Compound & Case & Method & Remark & Substrate work function before coating [eV] \\
\hline
clean platinum (111) surface & ordered monolayer of the alcohol C4H10O (R-OH → RO* + ½ H2, R = butyl), coverage 4.28 molecules nm⁻², 2 per surface cell & optB88-vdW on rev-vdW-DF2 geometries & not checked against measurements; noisy by about 0.05 eV & 5.99 \\
bare NiAl(110) & ordered monolayer of the carboxylic acid C13H10O2 (R-COOH → RCOO* + ½ H2, R = biphenyl-4-yl), 4.33 molecules per nm², 2 per cell & optB88-vdW on rev-vdW-DF2 geometries & not checked against measurements; noisy by about 0.05 eV & 4.88 \\